DFT results

r2SCAN predicts that Hf44AgB90 (space group Cmmm) has a heat of formation of -1.0 eV per atom.
r2SCAN+rVV10 predicts that Ag16Sn7WTe16Se8 (space group Pm) has a cell volume per atom of 31 Å³ per atom.
r2SCAN+rVV10 predicts that Ge3Sb2O9 (space group P63/m) has a calculated smallest direct gap of 3.93 eV.
an estimate of Ce³⁺'s light (r2SCAN+U ΔSCF and a learned potential's force constants, scaled to measurement) gives wollastonite (CaSiO3) (space group P-1) an estimated Ce³⁺ 5d→4f emission energy of 3.49 eV.
r2SCAN predicts that a neutral O-site vacancy (V_{O}) in Ba2PdO3 (space group Immm) (O-rich regime) has a formation energy E_f of 3.2 eV.
r2SCAN+rVV10 predicts that the (001) surface of Mo8ClF47 (space group I4mm) has a γ_surf of 0.1 J m⁻².
r2SCAN predicts that Al2CTe (space group Pna21) has a magnetic moment per atom of 0.0 μB per atom.
r2SCAN predicts that a B interstitial defect (B_{i}) in V4C (space group I41/amd) has a B–host binding energy for a single guest atom of -0.19 eV, a relaxation volume of one B interstitial of 5.4 Å3 and a ΔM_tot of the cell on adding one B atom of 0.00 μ_B.